Simulation summary

We ran r²SCAN+SOC on holes in the valence band of triclinic SrGa2P4O14 (space group P-1, triclinic) and found that its Seebeck coefficient at 600 K (doping 1e+18 per cm³) is 777 μV/K, its Seebeck coefficient at 600 K (doping 1e+19 per cm³) is 579 μV/K, its Seebeck coefficient at 600 K (doping 1e+20 per cm³) is 381 μV/K and its Seebeck coefficient at 600 K (doping 1e+21 per cm³) is 186 μV/K.

When holes in the valence band of orthorhombic ordered Ga0.2Al0.8P (space group Imm2, orthorhombic) is calculated with HSE06+SOC, the Seebeck coefficient at 600 K (doping 1e+18 per cm³) is 666 μV/K, the Seebeck coefficient at 600 K (doping 1e+19 per cm³) is 468 μV/K, the Seebeck coefficient at 600 K (doping 1e+20 per cm³) is 273 μV/K and the Seebeck coefficient at 600 K (doping 1e+21 per cm³) is 102 μV/K.

We ran r²SCAN+SOC on electrons as charge carriers in orthorhombic Ti2PbO5 (space group Pmmn, orthorhombic) and found that its Seebeck coefficient at 600 K (doping 1e+18 per cm³) is -699 μV/K, its Seebeck coefficient at 600 K (doping 1e+19 per cm³) is -501 μV/K, its Seebeck coefficient at 600 K (doping 1e+20 per cm³) is -303 μV/K and its Seebeck coefficient at 600 K (doping 1e+21 per cm³) is -108 μV/K.

When holes in the valence band of rhombohedral BiAlCdTe (space group R3m, rhombohedral) is calculated with HSE06+SOC, the Seebeck coefficient at 600 K (doping 1e+18 per cm³) is 72 μV/K, the Seebeck coefficient at 600 K (doping 1e+19 per cm³) is 188 μV/K and the Seebeck coefficient at 600 K (doping 1e+20 per cm³) is 102 μV/K.